Computed values

PET-OMat-S (machine-learned potential) gives NbScSi2 in Amm2 an arithmetic mean of the Voigt and Reuss shear moduli of 38.26 GPa, an aggregate Young's modulus Y (VRH) of 102.9 GPa, a Poisson's ratio (Voigt–Reuss–Hill average) of 0.345, a v_L (polycrystal) of 5.845 km/s, a polycrystalline transverse sound velocity of 2.845 km/s and an elastic-constant Debye temperature T_D of 369.8 K.
SevenNet-0 (machine-learned potential) predicts that HgZn2SeTe2 in P3m1 (remark: without LO-TO splitting) has a top zone-centre optical mode of 174 cm^-1.